Computed values

Formula	Space group	System	Functional	Remark	Result
Sr7CaPd2O12	R32, no. 155	-	DFT-r2SCAN	-	rms vibrational amplitude of oxygen in the c direction at 298 K 0.078 Å; rms displacement of O perpendicular to c at 298 K 0.085 Å
Cd2P2O7	P-1, no. 2	holes	HSE06 with spin–orbit coupling	-	thermoelectric power at 600 K and a carrier density of 1e+18 cm⁻³ 748 μV K⁻¹; thermoelectric power at 600 K and a carrier density of 1e+19 cm⁻³ 549 μV K⁻¹; thermoelectric power at 600 K and a carrier density of 1e+20 cm⁻³ 352 μV K⁻¹; thermoelectric power at 600 K and a carrier density of 1e+21 cm⁻³ 166 μV K⁻¹
TiP2Se6	R3	at 300 K	r2SCAN+rVV10	-	median free path of the heat carriers 47 nm; median v_g of heat-carrying phonons 2.0 km/s; median relaxation time of heat-carrying phonons 25 ps
La3MnInS7	P6_3, no. 173	-	DFT-r2SCAN	-	F_vib(50 K) 32 meV/atom; F_vib(100 K) 28 meV/atom; F_vib(200 K) 9 meV/atom; F_vib(298 K) -21 meV/atom; F_vib(600 K) -155 meV/atom; F_vib(1000 K) -391 meV/atom
LiTlHPO3	C2, no. 5	-	r2SCAN+rVV10 and r2SCAN	-	11 component of the elastic stiffness tensor in Voigt notation 32.0 GPa; 12 component of the elastic stiffness tensor in Voigt notation 21.8 GPa; 13 component of the elastic stiffness tensor in Voigt notation 22.6 GPa; 22 component of the elastic stiffness tensor in Voigt notation 59.7 GPa; 23 component of the elastic stiffness tensor in Voigt notation 26.2 GPa; 33 component of the elastic stiffness tensor in Voigt notation 59.1 GPa
Ca3GeSe4	Pmm2	-	r2SCAN and r2SCAN+rVV10	-	static k value 34.5
Rb3Sc3HfSe8	R-3m, no. 166	at 300 K	r2SCAN+rVV10	-	lattice thermal conductivity along the a axis within a single 100 nm grain 1.6 W m⁻¹ K⁻¹; b-axis κ_ph within one 100 nm crystallite 1.6 W m⁻¹ K⁻¹; κ_L ∥ c (within one 100 nm grain) 0.91 W m⁻¹ K⁻¹
Bi2O2Se	C2/c	-	r2SCAN with spin–orbit coupling	The undoped crystal's own electrons and holes change the coefficient by 10 μV/K or more up to 10¹⁸ per cm³ at 900 K, and the second set's often at heavier doping and lower temperature too. Those values hang on the gap, and on giving electrons and holes the same relaxation time. r2SCAN usually makes a gap too narrow. HSE06 gives these bands a gap of 1.41 eV	Seebeck coefficient S of the undoped material at 600 K -566 μV K⁻¹; Seebeck coefficient S of the undoped material at 900 K -398 μV K⁻¹